DFT results

Q: What does DFT (r2SCAN) give for Al4CuNi (space group P4/mmm) (spin-orbit: if heavy)?
A: The r2SCAN square-wire resistivity ρ (w = 8 nm, T = 300 K, any SOC correction included) is 15.1 micro-ohm cm and the electronic contribution to the thermal conductivity at 300 K is 145 W/mK.

Q: What does DFT (r2SCAN) give for Nb2AlC MAX phase (space group P63/mmc)?
A: The r2SCAN square-wire resistivity ρ (w = 8 nm, T = 300 K, any SOC correction included) is 20.6 micro-ohm cm, the electron Drude lifetime τD at T = 300 K from r2SCAN, with spin–orbit correction if any is 13.3 fs, the Ziman resistivity ρe-ph at T = 77 K (r²SCAN plus SOC correction, if any) is 1.57 micro-ohm cm, the bare plasma frequency from the r2SCAN functional, after any correction for spin-orbit effects is 4.76 eV, the (1/ρ)(dρ/dT) of the phonon-limited resistivity at 300 K in r2SCAN with any SOC correction is 0.425 % per K and the ρ_max/ρ_min over crystal directions is 5.05.